## Sr3CaN2Cl2 (Cm), (101) surface
r2SCAN+rVV10 results
surface energy γ: 0.6 J/m²

## monoclinic InNi$_{2}$Si$_{4}$Y$_{4}$ (C2/m)
r2SCAN+rVV10 results
crystal density: 5.59 g/cc
ΔE vs. competing phases: -1 meV atom⁻¹
cohesive energy: 5.33 eV/atom
DOS at E$_{F}$: 0.30 per eV per atom

## monoclinic O$_{5}$Pb$_{2}$S (C2/m)
r2SCAN meta-GGA results
crystal density: 6.95 g/cc
ΔE vs. competing phases: -13 meV atom⁻¹
cohesive energy: 4.37 eV/atom
expt.: density 6.92 g/cm³ (lanarkite, given as specific gravity)

## Ca3NTl (Pm-3m)
r2SCAN meta-GGA results
volume per atom: 24 Å³ per atom

## trigonal AlCNbTi (P$\bar{3}$m1)
r2SCAN meta-GGA results
intermediate principal plasma energy normalized to the largest: 1
solar absorptivity of a planar surface: 48 %
daylight transmittance at a film thickness of 200 nm: 0.00 %
localized surface plasmon resonance quality factor −ε$_{1}$/ε$_{2}$ at 555 nm: 0.00
reflectance at 555 nm: 43 %
polarization contrast in reflectance at 555 nm: 3 points

## tetragonal Cu$_{2}$S
HSE06 hybrid DFT results
calculated direct band gap: 1.89 eV
expt.: Cu2S (γ (chalcocite), P21/c): smallest direct gap 1.83 eV (film, 300 K, transmission and reflection)

## PrCrTeO6 (P-31c)
Boltzmann equation in r2SCAN+U results
wave-like tunneling fraction of the lattice thermal conductivity at 300 K from the Boltzmann transport equation with r2SCAN+U: 4.24 %
mean phonon Γ/ω at 300 K (r2SCAN+U BTE): 0.98 %

## zinc-blende Ge$_{0.5}$Si$_{0.5}$ (F$\bar{4}$3m)
HSE06 hybrid DFT results
net spin moment: 0.0 μB/atom